First-principles data

1. an adlayer of atomic Ru on Al/Ru-terminated RuAl(110), 1.01 nm² cell: optB88-vdW//rev-vdW-DF2 (remark: not checked against measurements; lies above a mixture of thinner and denser layers in rev-vdW-DF2; the program warned about an electronic state) mean energy of formation per adsorbate from Ru(s) at 5.9 per nm² 0.94 eV, mean energy of formation per adsorbate from Ru(s) at 7.9 per nm² 0.81 eV
2. hexagonal Os (P6₃/mmc), substitutional bismuth dopant (Bi_Os): DFT (r2SCAN) Bader charge on Bi 0.64 e, magnetic moment on the Bi atom 0 μ_B, trace of the relaxation volume tensor 8.1 Å^3, shortest Bi-Os interatomic distance 2.77 Å
3. amorphous In-Ga-Zn oxide (In:Ga:Zn = 3:1:1), In atom (bonded to 5 O at 2.07 to 2.57 Å), defect-free, quenched sample 7: DFT (r2SCAN) (remark: such values missed their lab check, which had only other elements; a learned potential made the glass) ¹¹⁵In nuclear quadrupole coupling constant (C_Q) 218 MHz, quadrupolar asymmetry 0.69
4. tetragonal Os₂Al₃ (I4/mmm), unsupported (110) film with a thickness of 1.1 nm, made, 5-atomic-layer-thick film: RPBE on rescaled r2SCAN geometries (remark: this method missed its lab check on elements' work functions) work function 4.67 eV
5. indium gallium oxide (amorphous, 1 In per 2 Ga), O atom (bonded to 2 In and 2 Ga at 1.87 to 2.36 Å), defect-free quenched configuration #6: DFT (r2SCAN) (remark: such values missed their lab check; a learned potential made the glass) oxygen-17 quadrupolar coupling C_Q -2.56 MHz, quadrupolar asymmetry 0.20
6. MgO(100), initially bare, with O swapped for 2 F at 11.4 nm⁻², recoil ejection of Mg from the surface, single recoil event of 15.9 eV, Mg knocked outward at 0° to the surface normal, starting 0.45 Å below the highest atom, 5 Mg-F bonds to the substrate, 1.41 nm² supercell at 0 K: r2SCAN molecular dynamics force on magnesium directed back towards the surface at 44.31 fs 1.80 eV/Å, force on magnesium directed back towards the surface at 53.59 fs 1.33 eV/Å, force on magnesium directed back towards the surface at 66.15 fs 0.75 eV/Å, force on magnesium directed back towards the surface at 80.01 fs 0.61 eV/Å, force on magnesium directed back towards the surface at 92.56 fs 0.51 eV/Å
7. zinc blende SiGe, gallium on the silicon site adjacent to an oxygen interstitial (Ga_Si–Oᵢ), an ordered alloy, charge -1, atom: Ge with 1 O at 1.82 Å, 2 Si at 2.36 to 2.37 Å and 1 Ga at 2.39 Å, 1.8 Å from the defect: PBEsol ΔSCF on r2SCAN geometries (remark: such values missed their lab check; one k-point can split like atoms by about 0.3 eV; it made Ge-O's shifts about four times too small) Ge 2p binding energy shift with respect to the pristine bulk -0.27 eV
8. amorphous In-Ga-Zn oxide (In:Ga:Zn = 1:1:4), O atom (bonded to 1 Ga and 3 Zn; to 1 Ga and 2 Zn without the defect; 3.44 Å from the defect) at interstitial H (charge +1; as a hydroxyl; nearest metals Zn at 2.4 Å, Zn at 2.4 Å, Zn at 2.5 Å, Zn at 2.7 Å and In at 2.7 Å): DFT (r2SCAN) (remark: such values missed their lab check; a learned potential made the glass) oxygen-17 quadrupolar coupling C_Q 1.64 MHz, quadrupolar asymmetry 0.21
9. tetragonal Ru₂Al₃ (I4/mmm), one S atom captured by the Al monovacancy, lowest-energy Al site, S coordinated by 4 Ru and 5 Al: DFT (r2SCAN) S LVM energy (lowest of 3 modes, fixed host) 39 meV, S LVM energy (middle of 3 modes, fixed host) 40 meV, energy of the highest of the three local vibrational modes of S in a frozen host lattice 40 meV
10. β-Si₃N₄(0001) surface with 6.0 NH₂/nm² and 6.0 NH/nm², reaction N-AlEt2* + N2H4 → N-AlEt(NHNH2)* + C2H6 (co-reactant's ligand exchange; following N-H* + AlEt3 → N-AlEt2* + C2H6; the grafted Al is bonded to one N and two NH2 of the surface), 1.50 nm² supercell: transition-state theory on HSE06-D3(BJ)//r2SCAN+rVV10 (remark: r2SCAN+rVV10 missed its lab check on barriers; a higher saddle may lie on the way) lg(k/s⁻¹) for passage over the barrier from the adsorbed state at 100 °C -6.7, lg(k/s⁻¹) for passage over the barrier from the adsorbed state at 200 °C -2.6, lg(k/s⁻¹) for passage over the barrier from the adsorbed state at 300 °C 0.1, lg(k/s⁻¹) for passage over the barrier from the adsorbed state at 400 °C 2.0
11. diamond (C), substitutional arsenic dopant adjacent to a carbon self-interstitial (As_C–Cᵢ), charge +2, C1 but nearly Cs symmetry, local vibrational mode: the highest of 3 found about its light atoms, mainly a stretch of C-C: DFT (r2SCAN) change in harmonic wavenumber when the defect's carbon-12 atom is replaced by carbon-13 -36.6 cm^-1, ¹²C→¹³C isotope shift of the harmonic frequency for one C atom 1.30 Å from the defect's C -29.2 cm^-1
12. 4H-SiC(112̄0) with 18.6 Cl per nm² adsorbed onto the initially bare surface, 1.07 nm² surface cell: RPBE//r2SCAN+rVV10 (remark: a rebuilt layer, which a real surface needn't reach; r2SCAN+rVV10 missed its lab check on level shifts) change in the vacuum level from the unmodified surface, with potentials aligned deep in the slab -0.05 eV
13. HfO2 (Pca21), Sr on Hf's site next to Ta on Hf's site, charge -2, spin 1/2, about C1 symmetry, nucleus: O with 1 Ta at 2.05 Å and 2 Hf at 2.12 to 2.16 Å, 2.05 Å from the atom with the most spin: r2SCAN on HSE06 geometries (remark: the electron may be partly the host's own) eQV_zz/h at the ¹⁷O nucleus 2.42 MHz, spin density integrated over the atom's Voronoi cell 0.042 electrons
14. 2H-WSe₂, oxygen on the selenium site adjacent to a tungsten vacancy (O_Se–V_W), 2H, expt. lattice constants, q = -3, Cs defect symmetry: DFT (r2SCAN) mean O–W distance (defect O to 2 W neighbours) 1.950 Å, total spin magnetic moment 1 μ_B
15. the reaction CH3N(CH2)CH3* → CH3N(CH)CH3* + H* on Al/Cu-terminated θ-CuAl2(101): harmonic transition-state theory on rev-vdW-DF2 (remark: this method missed its lab check on barriers) log10 k_fwd (s⁻¹) at 200 °C 4.1, log10 k_fwd (s⁻¹) at 300 °C 6.0, log10 k_fwd (s⁻¹) at 400 °C 7.3, log10 of the reverse reaction rate per site in s⁻¹ at unit coverages and 300 °C 9.5
16. non-crystalline SiO₂ of normal mass density from a bond-switching simulation, one Cl2 molecule, energetically preferred site in one glass model, centered 2.88 Å from the nearest atom of the unperturbed network, closest approach Cl–O at 3.10 Å: PBE0-D3(BJ) on r2SCAN+rVV10 geometries (remark: not checked against measurements; the glass is a bond-switching model) incorporation energy E_inc (free-gas reference, negative means bound) -0.46 eV
17. clean GaAs(110), surface Ga atom (bonded to 3 As, and to S of the adsorbate; 0.2 Å below the adsorbate-free surface's top heavy atom) beside the adsorbed product of the step H2S → SH* + H* (H2S dissociates at a bond to H), surface concentration Γ = 0.74 nm⁻²: r2SCAN+rVV10 (remark: the product may have lower forms) distance from Ga to its nearest bonded As neighbour 2.43 Å, maximum Ga–As bond length 2.55 Å, length of the Ga-S bond to the adsorbed species 2.23 Å
18. cubic PtAl₂ (Fm3̄m), sulfur hopping between interstitial positions, stable configuration: substitutional S plus the Pt it ejects, evaluated at the highest-energy saddle for three-dimensional diffusion, 1 Pt and 6 Al around S, host Pt shifted out of lattice positions: DFT (r2SCAN) vibrational quantum of S for the lower of two modes orthogonal to the reaction coordinate (rigid host) 38 meV, vibrational quantum of S for the higher of two modes orthogonal to the reaction coordinate (rigid host) 49 meV
19. diamond-cubic Ge (Fd3̄m), substitutional aluminum dopant adjacent to a lithium interstitial (Al_Ge–Liᵢ), at the measured lattice, charge 0, C3v symmetry, local vibrational mode: the 3rd highest of 4, 2-fold degenerate: DFT (r2SCAN) fraction of the mode's kinetic energy localized on the defect's Al atom 0.61, maximum kinetic energy distribution (KED) fraction among the 3 germanium atoms 2.48 Å from the defect's aluminum 0.08, squared amplitude of the normalized mass-weighted eigenvector on a Ge atom 2.48 Å from the defect Al, 2nd largest of 3 such values 0.08, fraction of the mode's kinetic energy on a Ge atom 2.48 Å from the defect's Al atom (3rd largest fraction among 3 such atoms) 0.08, fraction of the mode's kinetic energy localized on the defect's Li atom 0.05, squared amplitude of the normalised mass-weighted eigenvector on a Ge atom 2.55 Å from the defect Li, larger of 2 such values 0.02
20. amorphous 1:3:2 indium-gallium-zinc oxide, Ga atom (bonded to 4 O; 2.96 Å from the defect) at an O vacancy holding two H (charge 0; as two H on metals; the missing O was bonded to 2 Ga and 2 Zn; nearest metals Zn at 1.9 Å, Ga at 2.0 Å, Ga at 2.1 Å, Zn at 2.4 Å and Zn at 3.4 Å): HSE06 on r2SCAN geometries (remark: such values missed their lab check; a learned potential made the glass) NQCC C_Q for Ga-71 -19.4 MHz
21. an extra N atom in amorphous Ru80P20, in one cell, at the most stable site, with nearby atoms Ru 1.94, Ru 1.97, Ru 2.00, Ru 2.02 Å away: DFT (r2SCAN) (remark: a learned potential made the glass) frequency of the lowest of three localized N vibrations with the host held fixed 484 cm^-1, middle of the three N normal-mode frequencies in a rigid host 587 cm^-1, highest of the three normal-mode frequencies of nitrogen in a rigid host 607 cm^-1
22. zircon (ZrSiO₄), phosphorus on the oxygen site (P_O): G₀W₀@r2SCAN + r2SCAN relaxation energies (remark: the host's gap may be too narrow; not converged with the cell's size; not checked against measurements) (1+/0) donor level above the valence band 3.83 eV, (0/1−) acceptor level above the valence band 4.23 eV
23. indium zinc oxide (amorphous, 1 In per 2 Zn), O atom (bonded to 2 In and 2 Zn; 2.90 Å from the defect) at interstitial H (charge +1; as a hydroxyl; nearest metals Zn at 2.4 Å, Zn at 2.4 Å, Zn at 2.5 Å, Zn at 2.6 Å and In at 2.6 Å): DFT (r2SCAN) (remark: not checked against measurements; a learned potential made the glass; without the cell's charged background, about 0.2 eV higher per unit of positive charge; with the core hole its sign may differ) initial-state chemical shift of the O 1s binding energy from its mean in the defect-free film 0.14 eV, initial-state O 1s core-level shift (CLS) from the same atom's binding energy in the pristine structure -0.01 eV
24. aluminum vacancy with incorporated hydrogen near the interface between amorphous Al₂O₃ and the amorphous InGaZnO₄ beneath it, a-Al₂O₃ side of interface 1, d = 1.8 Å: HISS (remark: one site in one model; shallow levels aren't counted; the passivant doesn't stay bonded at the defect; its depth differs with its charge) stable charge state at the VBM of amorphous InGaZnO₄ 0.00 e, equilibrium charge state at E_F = E_C in a-InGaZnO₄ -2 e
25. bare m-ZrO₂(1̄11), reaction ZnEt2 → ZnEt* + Et* (dissociative adsorption), 1.33 nm² supercell: HSE06-D3(BJ)//r2SCAN+rVV10 (remark: r2SCAN+rVV10 missed its lab check on barriers; a lower path may exist; the saddle may be that of another motion) transition-state energy above the adsorbed reactants 0.65 eV, transition-state energy relative to the separated reactants -1.02 eV, reverse barrier 0.08 eV, maximum cumulative rise in energy from any state to a later one on the reaction profile, net of any dips 0.65 eV
26. bare Co(0001) slab, surface Co atom (bonded to 9 Co, and to 2 C of the adsorbate; 0.2 Å above the adsorbate-free surface's top heavy atom; one of 2 alike) beside intact adsorbed RuCp2, surface concentration Γ = 1.19 nm⁻²: PBEsol ΔSCF on r2SCAN+rVV10 geometries (remark: its lab check passed, but had no case like this; partly dissociated, with a bond stretched by over 18%; at best metastable, as a reacted form is lower; about the mean of a spin-split line) Co 2p3/2 core-level shift with respect to the substrate line -0.15 eV
27. B-Nb2O5 (C2/c), interstitial Ti: DD-RSH-CAM (remark: a lower state may be missing; less sure for a partly filled d or f shell; this method missed its lab check) (3+/2+) triple donor level below the conduction band 0.56 eV
28. single molybdenum adatom at a close-packed step of V(110): RPBE (remark: the adatom is metastable, as it's lower once it enters or rearranges the surface) E_step − E_terrace (adatom at the lower step edge) -0.870 eV
29. gas-phase reaction Zr(nPr)(OMe)3 → Zr(OMe)3 + nPr: a collision-limit estimate on CCSD(T)//PBE0-D3(BJ) (remark: not checked against measurements) log10 of an upper bound on the high-pressure rate constant in s⁻¹ at 400 °C -1.7
30. reaction 2 Cu(P(CH3)3)(acac)(g) → Cu(s) + Cu(acac)2(g) + 2 P(CH3)3(g), acac: acetylacetonate: r2SCAN+rVV10//rev-vdW-DF2 (remark: this method missed its lab check, putting depositions too far uphill) ΔE_rxn (electronic) 0.28 eV, ΔG_rxn (200 °C, each gas at 1 bar) -0.33 eV, ΔG_rxn (300 °C, each gas at 1 bar) -0.44 eV, ΔG_rxn (400 °C, each gas at 1 bar) -0.55 eV
31. pristine (010) surface of β-Ga₂O₃, ordered monolayer of the phosphonic acid C8H19O3P (R-PO(OH)2 → RPO3H* + H*, R = octyl, H* on a surface anion), grafting density 2.91 molecules/nm², 2 per simulation cell: r2SCAN+rVV10 on rev-vdW-DF2 geometries (remark: not checked against measurements; the uncoated surface has a lower, rebuilt form; protons moved, so the layer isn't quite the equation's product; includes a rearrangement of the surface) reaction energy per molecule relative to the uncoated surface and gas-phase molecules (negative = favorable) -4.80 eV
32. gaseous Al(CH3)I2, 10 Pa partial pressure, N₂ buffer gas at 100 Pa: unimolecular rate theory on PBE0-D3(BJ) (remark: the same calculation in ωB97M-V missed its lab check on main-group rates) log10 of the upper limit to the total single-step unimolecular decomposition rate in s⁻¹ at 100 °C -27.0